{"compound": "Mn4FeAl5", "space_group": "P4/mmm, no. 123", "system": "(101) surface plane, film thickness 11.0 Å", "method": "DFT-r2SCAN", "remark": "doubtful: it includes the strain energy of another functional's geometry", "γ_surf [J m⁻²]": 1.81}
{"compound": "RbK2P", "space_group": "Fm-3m, no. 225", "system": "(110) surface plane, film thickness 11.2 Å", "method": "HISS", "remark": "doubtful: it includes the strain energy of another functional's geometry", "γ_surf [J m⁻²]": 0.28}
{"compound": "LiSrP", "space_group": "P-6m2, no. 187", "system": "(11-20) surface plane, film thickness 8.5 Å", "method": "SevenNet-0 (machine-learned potential)", "γ_surf [J m⁻²]": 0.76}
{"compound": "Hf2Mn3Fe", "space_group": "P63/mmc, no. 194", "system": "(10-10) surface plane, film thickness 8.3 Å", "method": "DFT-PBEsol", "γ_surf [J m⁻²]": 2.85}